{"compound": "Na₂CaCuF₇", "space_group": "Imma, no. 74", "method": "r2SCAN", "average volume per atom [Å³ per atom]": 13.3}
{"compound": "LaNb6Se8", "space_group": "R-3", "method": "PBE", "net magnetization [μB/atom]": 0.00}
{"compound": "Zr₅Al₃B", "space_group": "P6₃/mcm, no. 193", "system": "compare: mixture", "method": "LDA", "volume V calculated within the local density approximation (LDA) [Å³ per atom]": 17.91, "formation energy in the local density approximation [eV/atom]": -0.484}
{"compound": "CaLa2ZrO6", "space_group": "R3", "method": "r2SCAN", "crystal density [g cm⁻³]": 5.59, "energy above the lowest-energy combination of other phases [meV atom⁻¹]": 25, "cohesion energy [eV/atom]": 6.90}